First-principles data

Q: What does HSE06 give for a rhodium atom occupying a zirconium lattice site (RhZr) in baddeleyite (ZrO₂) (charge +2, spin 3/2, about C1 symmetry, nucleus: O with 3 Zr at 2.18 to 2.25 Å and 1 O at 2.49 Å, 2.87 Å from the atom with the most spin) (remark: a lower, rearranged state exists)?
A: The oxygen-17 hyperfine interaction tensor eigenvalue closest to zero is 23.9 MHz, the ¹⁷O A-tensor eigenvalue of intermediate magnitude is 25.0 MHz, the ¹⁷O A-tensor eigenvalue of largest magnitude is -97.4 MHz and the core-polarization contribution to the ¹⁷O isotropic hyperfine coupling constant is 35.0 MHz.

Task: estimate the HSE06 result for Mg on Hf's site next to Sr on Hf's site in HfZrO4 [Pc] (polar orthorhombic phase, Hf and Zr in alternate (001) planes, charge -1, spin 1/2, about C1 symmetry, nucleus: O with 1 Hf at 2.09 Å, 2 Zr at 2.10 to 2.20 Å and 1 Mg at 2.31 Å, 2.85 Å from the atom with the most spin) (remark: this charge is never the stable one).
Answer: oxygen-17 hyperfine interaction tensor eigenvalue closest to zero -2.94 MHz, ¹⁷O A-tensor eigenvalue of intermediate magnitude -3.02 MHz, ¹⁷O A-tensor eigenvalue of largest magnitude -10.9 MHz and core-polarization contribution to the ¹⁷O isotropic hyperfine coupling constant 1.94 MHz

Task: estimate the HSE06 result for Ir on Ti's site in tetragonal SrTiO3 [I4/mcm] (charge +2, spin 3/2, about C1 symmetry, nucleus: O with 1 Ir at 1.92 Å, 1 Ti at 2.06 Å and 2 Sr at 2.69 to 2.72 Å, 1.92 Å from the atom with the most spin) (remark: some of the distortion may be the host's own).
Answer: oxygen-17 hyperfine interaction tensor eigenvalue closest to zero 6.31 MHz, ¹⁷O A-tensor eigenvalue of intermediate magnitude -9.23 MHz, ¹⁷O A-tensor eigenvalue of largest magnitude -9.47 MHz and core-polarization contribution to the ¹⁷O isotropic hyperfine coupling constant 7.86 MHz

Task: estimate the HSE06 result for a cadmium atom occupying an aluminum lattice site (CdAl) in sapphire (Al₂O₃) (charge 0, spin 1/2, about C1 symmetry, nucleus: O with 3 Al at 1.82 to 1.95 Å and 1 Cd at 2.23 Å, 2.67 Å from the atom with the most spin).
Answer: oxygen-17 hyperfine interaction tensor eigenvalue closest to zero 5.26 MHz, ¹⁷O A-tensor eigenvalue of intermediate magnitude 5.47 MHz, ¹⁷O A-tensor eigenvalue of largest magnitude -23.3 MHz and core-polarization contribution to the ¹⁷O isotropic hyperfine coupling constant 7.79 MHz

Q: What does HSE06 give for the complex formed by an aluminum atom occupying a gallium lattice site and a beryllium atom occupying a gallium lattice site (AlGa–BeGa) in monoclinic Ga₂O₃ (charge +1, spin 1, on the Ga site with 4 O at a mean 1.84 Å and the Ga site with 6 O at a mean 2.00 Å, about C1 symmetry, nucleus: O with 3 Ga at 1.87 to 1.98 Å, 4.65 Å from the atom with the most spin)?
A: The oxygen-17 hyperfine interaction tensor eigenvalue closest to zero is -5.89 MHz, the ¹⁷O A-tensor eigenvalue of intermediate magnitude is -5.95 MHz, the ¹⁷O A-tensor eigenvalue of largest magnitude is -60.1 MHz and the core-polarization contribution to the ¹⁷O isotropic hyperfine coupling constant is 15.4 MHz.

Task: estimate the HSE06 result for the complex formed by a lithium atom occupying a magnesium lattice site and a scandium atom occupying a magnesium lattice site (LiMg–ScMg) in B1 MgO (charge +1, spin 1/2, about Cs symmetry, nucleus: O with 1 Sc at 2.06 Å, 4 Mg at 2.09 to 2.14 Å and 1 Li at 2.22 Å, 3.01 Å from the atom with the most spin, mean of 2 alike) (remark: HSE06, which gave the structure, may spread the hole too far).
Answer: oxygen-17 hyperfine interaction tensor eigenvalue closest to zero 2.31 MHz, ¹⁷O A-tensor eigenvalue of intermediate magnitude 2.34 MHz, ¹⁷O A-tensor eigenvalue of largest magnitude -8.14 MHz and core-polarization contribution to the ¹⁷O isotropic hyperfine coupling constant 2.78 MHz

Q: What does HSE06 give for a technetium atom occupying an indium lattice site (TcIn) in bixbyite In₂O₃ [Ia-3] (charge +3, spin 1/2, on the In site with 6 O at a mean 2.19 Å, about C2 symmetry, nucleus: O with 1 Tc at 1.78 Å and 1 In at 2.40 Å, 1.78 Å from the atom with the most spin, mean of 2 alike)?
A: The oxygen-17 hyperfine interaction tensor eigenvalue closest to zero is 3.45 MHz, the ¹⁷O A-tensor eigenvalue of intermediate magnitude is 9.26 MHz, the ¹⁷O A-tensor eigenvalue of largest magnitude is -9.95 MHz and the core-polarization contribution to the ¹⁷O isotropic hyperfine coupling constant is -2.71 MHz.

Q: What does HSE06 give for S on O's site next to a vacancy of O in α-quartz SiO2 [P3221] (charge -1, spin 1/2, about C1 symmetry, nucleus: O with 2 Si at 1.60 to 1.62 Å, 3.17 Å from the atom with the most spin) (remark: a lower, rearranged state exists)?
A: The oxygen-17 hyperfine interaction tensor eigenvalue closest to zero is -18.6 MHz, the ¹⁷O A-tensor eigenvalue of intermediate magnitude is -18.7 MHz, the ¹⁷O A-tensor eigenvalue of largest magnitude is -23.2 MHz and the core-polarization contribution to the ¹⁷O isotropic hyperfine coupling constant is 0.66 MHz.

Task: estimate the HSE06 result for N on O's site next to interstitial H in HfO2 [Pca21] (charge +1, spin 1/2, on the O site with 3 Hf at a mean 2.10 Å, about C1 symmetry, nucleus: O with 3 Hf at 2.08 to 2.18 Å, 1 H at 2.31 Å and 1 N at 2.37 Å, 2.37 Å from the atom with the most spin) (remark: this charge is never the stable one; the electron may be partly the host's own).
Answer: oxygen-17 hyperfine interaction tensor eigenvalue closest to zero -10.2 MHz, ¹⁷O A-tensor eigenvalue of intermediate magnitude -11.0 MHz, ¹⁷O A-tensor eigenvalue of largest magnitude -119 MHz and core-polarization contribution to the ¹⁷O isotropic hyperfine coupling constant 30.8 MHz

Task: estimate the HSE06 result for Ir on Ge's site in rutile GeO2 [P42/mnm] (charge 0, spin 1/2, about D2h symmetry, nucleus: O with 3 Ge at 1.86 to 1.92 Å, 3.47 Å from the atom with the most spin, mean of 4 alike).
Answer: oxygen-17 hyperfine interaction tensor eigenvalue closest to zero 0.62 MHz, ¹⁷O A-tensor eigenvalue of intermediate magnitude 0.71 MHz, ¹⁷O A-tensor eigenvalue of largest magnitude 1.41 MHz and core-polarization contribution to the ¹⁷O isotropic hyperfine coupling constant 0.12 MHz

Task: estimate the HSE06 result for the complex formed by a manganese atom occupying a gallium lattice site and an oxygen atom occupying a nitrogen lattice site (MnGa–ON) in wurtzite GaN (charge +1, spin 2, about Cs symmetry, nucleus: O with 3 Ga at 1.99 to 2.00 Å and 1 Mn at 2.15 Å, part of the defect, 2.15 Å from the atom with the most spin).
Answer: oxygen-17 hyperfine interaction tensor eigenvalue closest to zero -9.76 MHz, ¹⁷O A-tensor eigenvalue of intermediate magnitude -10.8 MHz, ¹⁷O A-tensor eigenvalue of largest magnitude -15.8 MHz and core-polarization contribution to the ¹⁷O isotropic hyperfine coupling constant 1.69 MHz

Task: estimate the HSE06 result for an oxygen divacancy (VO–VO) in zircon-type ZrSiO₄ (charge +1, spin 1/2, about C2v symmetry, nucleus: O with 1 Si at 1.63 Å and 2 Zr at 2.05 to 2.29 Å, 5.52 Å from the atom with the most spin, mean of 2 alike).
Answer: oxygen-17 hyperfine interaction tensor eigenvalue closest to zero -5.44 MHz, ¹⁷O A-tensor eigenvalue of intermediate magnitude -5.56 MHz, ¹⁷O A-tensor eigenvalue of largest magnitude -6.95 MHz and core-polarization contribution to the ¹⁷O isotropic hyperfine coupling constant 0.15 MHz

Q: What does HSE06 give for the complex formed by a calcium atom occupying an yttrium lattice site and a nitrogen atom occupying an oxygen lattice site (CaY–NO) in cubic Y₂O₃ (charge +1, spin 1/2, on the Y site with 6 O at a mean 2.28 Å, about C1 symmetry, nucleus: O with 1 N at 1.39 Å, 1 Ca at 2.32 Å and 2 Y at 2.44 to 2.52 Å, 1.39 Å from the atom with the most spin)?
A: The oxygen-17 hyperfine interaction tensor eigenvalue closest to zero is 14.2 MHz, the ¹⁷O A-tensor eigenvalue of intermediate magnitude is 17.0 MHz, the ¹⁷O A-tensor eigenvalue of largest magnitude is -95.2 MHz and the core-polarization contribution to the ¹⁷O isotropic hyperfine coupling constant is 29.5 MHz.

Task: estimate the HSE06 result for Cu on Zn's site next to Na on Zn's site in wurtzite ZnO [P63mc] (charge -1, spin 1/2, about Cs symmetry, nucleus: O with 3 Zn at 1.96 to 1.98 Å and 1 Cu at 1.99 Å, 1.99 Å from the atom with the most spin).
Answer: oxygen-17 hyperfine interaction tensor eigenvalue closest to zero -0.29 MHz, ¹⁷O A-tensor eigenvalue of intermediate magnitude 0.74 MHz, ¹⁷O A-tensor eigenvalue of largest magnitude -13.8 MHz and core-polarization contribution to the ¹⁷O isotropic hyperfine coupling constant 3.35 MHz

Q: What does HSE06 give for O on N's site next to Ti on Al's site in wurtzite AlN [P63mc] (charge 0, spin 1, about Cs symmetry, nucleus: O with 3 Al at 1.86 to 1.89 Å and 1 Ti at 2.16 Å, part of the defect, 2.16 Å from the atom with the most spin)?
A: The oxygen-17 hyperfine interaction tensor eigenvalue closest to zero is -0.58 MHz, the ¹⁷O A-tensor eigenvalue of intermediate magnitude is -1.33 MHz, the ¹⁷O A-tensor eigenvalue of largest magnitude is 4.18 MHz and the core-polarization contribution to the ¹⁷O isotropic hyperfine coupling constant is 1.32 MHz.

Q: What does HSE06 give for an iron atom occupying a hafnium lattice site (FeHf) in hafnon (HfSiO₄) (charge -2, spin 2, about D2d symmetry, nucleus: O with 1 Si at 1.60 Å and 1 Hf at 2.03 Å, 2.39 Å from the atom with the most spin, mean of 4 alike)?
A: The oxygen-17 hyperfine interaction tensor eigenvalue closest to zero is -3.76 MHz, the ¹⁷O A-tensor eigenvalue of intermediate magnitude is -3.93 MHz, the ¹⁷O A-tensor eigenvalue of largest magnitude is -8.26 MHz and the core-polarization contribution to the ¹⁷O isotropic hyperfine coupling constant is 0.67 MHz.